Simulation summary

Compound & Case & Theory & Remark & Result \\
\hline
clean (100) surface of TiN & reaction Ru(tmm)(CO)3 → Ru(tmm)(CO)2* + CO* (Ru(tmm)(CO)3 = tricarbonyl(trimethylenemethane)ruthenium) at a full inhibitor layer of imidazole (bound by imidazole → C3H3N2* + ½ H2; 3.9 per nm²), less one molecule per cell,, 1.78 nm² supercell, gas pressure 10 Pa & transition-state theory on rev-vdW-DF2//r²SCAN+rVV10 & not checked against measurements; from a constrained structure, not a true saddle; the inhibitors move aside, over an unknown barrier; the top may be a constrained point on the way into the layer; with estimated vibrations & Arrhenius activation energy of the reaction from the adsorbed state (250 °C) 1.09 eV; log10 of the rate constant of the reaction from the adsorbed state in s⁻¹ (250 °C) 2.6; log10 of the reverse rate constant in s⁻¹ (250 °C) 3.6; log10 of the forward rate per site in s⁻¹, ignoring the reverse reaction (250 °C) -2.5 \\
bare W(110) & reaction [C4H9S]* + Zr(NMe2)4 → NMe2* + [C4H9S]Zr(NMe2)3 (Zr(NMe2)4 = tetrakis(dimethylamido)zirconium) at a full inhibitor layer of butanethiol (bound by BuSH → C4H9S* + ½ H2; 6.1 per nm²), less one molecule per cell,, 1.48 nm² cell, gas at 10 Pa & transition-state theory on rev-vdW-DF2//r²SCAN+rVV10 & not checked against measurements; from a constrained structure, not a true saddle; the final products' energy is unknown; the reference layer relaxed to a lower form; with estimated vibrations & log10 of the net rate per site in s⁻¹, ignoring competing reactions (150 °C) -66.0; log10 of the net rate per site in s⁻¹, ignoring competing reactions (250 °C) -54.7; log10 of the net rate per site in s⁻¹, ignoring competing reactions (350 °C) -47.1 \\
a-SiO$_2$ with a surface OH coverage of 4.1 per nm² & reaction O-H* + HfCl4 → O-HfCl3* + HCl at a full inhibitor layer of (tert-butyl)(dimethylamino)dimethylsilane (bound by SiMe2(tBu)(NMe2) + H* → SiC6H15* + C2H7N; 2.1 per nm²), less one molecule per cell,, 1.45 nm² supercell, gas pressure 10 Pa & transition-state theory on r²SCAN+rVV10 & not checked against measurements; one patch of a glass that a learned potential made; the slab has a lower form; with estimated vibrations & Arrhenius activation energy of the reaction from the adsorbed state (250 °C) 0.54 eV; log10 of the prefactor of the reaction from the adsorbed state in s⁻¹ (250 °C) 13.1; log10 of the rate constant of the reaction from the adsorbed state in s⁻¹ (250 °C) 7.9; log10 of the reverse rate constant in s⁻¹ (250 °C) 11.6; log10 of the reaction probability per collision (250 °C) 0.0 \\
amorphous HfO2 with 6.7 OH per nm² & reaction O-H* + Hf(NMe2)4 → O-Hf(NMe2)3* + HNMe2 (Hf(NMe2)4 = tetrakis(dimethylamido)hafnium) at a full inhibitor layer of butyl(dimethylamino)dimethylsilane (bound by SiMe2(nBu)(NMe2) + H* → SiC6H15* + C2H7N; 2.5 per nm²), 1.19 nm² cell & r²SCAN+rVV10 & a surface atom is drawn up, over an unknown barrier; an unconfirmed saddle; one patch of a glass that a learned potential made & Bader charge of the reacting O atom at the transition state -1.34 e; Bader charge of the reacting H atom at the transition state 0.54 e; Bader charge of the reacting Hf atom at the transition state 2.46 e; Bader charge of the reacting N atom at the transition state -1.25 e \\
Ru(0001) (clean surface) & tetrakis(dimethylamido)hafnium adsorbed on a full inhibitor layer of butyltrihydroxysilane (bound by Si(nBu)(OH)3 → SiC4H11O3* + ½ H2; 5.1 per nm²), simulation cell cross-section 1.57 nm² & r²SCAN+rVV10 & not checked against measurements & molecular adsorption energy (negative if bound) -0.67 eV \\
bare Cu(111) & bis(ethylcyclopentadienyl)ruthenium adsorbed on a full inhibitor layer of p-toluidine (bound by toluidine → C7H8N* + ½ H2; 4.0 per nm²), 1.48 nm² cell & optB88-vdW//r²SCAN+rVV10 & not checked against measurements & molecular adsorption energy (negative if bound) -0.82 eV \\